First-principles data

## H interstitial in low-density amorphous InGaZnO₄ (4.75 g/cm³), 168-atom cell, configuration 7, Fermi energy at the conduction band edge, ½H₂ reference
HSE06 (relaxed in HSE06) results
remark: a learned potential made the glass; the activation energy is too high, to judge by measurements
E_form,min + E_mig (long-range), charge +1: 0.38 eV